According to r2SCAN meta-GGA, Heusler Rh2MnSn [Fm-3m, cubic] has a maximum local magnetic moment of 4.02 μB, a magnetisation μ_0M of 0.96 T, a magnitude of the spin polarisation P at the Fermi energy of 66 % and a FM stabilisation energy against the most favourable competing order of 133 meV per magnetic atom. As measured, Rh2MnSn (Fm-3m) has a saturation moment per atom of 0.775 μB (Heusler, 5 K).
At the r2SCAN meta-GGA level, Sr3Cu2Sc2O5S2 [I4/mmm, tetragonal] shows a magnetic moment of 0.00 μB per atom.
At the HSE06 hybrid DFT level, In10Sn2O19 [Cmc21, orthorhombic] shows a theoretical electronic band gap of 2.49 eV.
At the RPBE level, a (012)-oriented surface of Ni3PtGe4 [P21/m, monoclinic] shows an adsorption energy of intact H2O (RPBE) of -0.07 eV.
At the r2SCAN meta-GGA level, the (103) surface of ZrVMo [Imma] shows a surface energy σ of 2.40 J/m2.
At the r2SCAN meta-GGA level, BaCo2Si2 [I4/mmm, tetragonal] shows a square root of the Fermi-surface average of v_F² of 4.72 10⁵ m/s, an a-axis plasma frequency of 2.70 eV, an intraband plasma frequency for b-axis polarisation of 2.70 eV and a ħω_p,c of 3.58 eV.
At the r2SCAN meta-GGA level, Sc17CrIr6O36 [P1, triclinic] shows a cell volume per atom of 11.6 A^3/atom.
At the HSE06 hybrid DFT level, Ho2VO4(PO4) [I-4m2, tetragonal] (remark: 4f levels left out) shows a theoretical electronic band gap of 4.67 eV.